At the r2SCAN+SOC level, Ta2Mo2SeTe7 in Pm, #6 shows a DOS within ~0.4 eV of EF of 0.418 states/eV per atom.
According to DFT (PBE), TaNbCo4 in P-3m1, #164 (under biaxial strain of +2% in the (0001) plane, other dimensions fixed) has a DOS within ~0.4 eV of EF of 1.518 states/eV per atom, a spin polarization P close to the Fermi level of -12.02 %, a largest local magnetic moment (spin contribution) of 1.126 Bohr magnetons and a mean biaxial stress (tension positive) of 9.267 GPa.
According to DFT (PBE), MgCdC12 in P6/mmm, #191 (remark: doubtful: it relaxed to a cell whose proportions differ from the given one's by over 8%) has a DOS within ~0.4 eV of EF of 0.145 states/eV per atom.
At the rev-vdW-DF2 level, CuInSiO4 in I212121 shows a DOS within ~0.4 eV of EF of 0.504 states/eV per atom.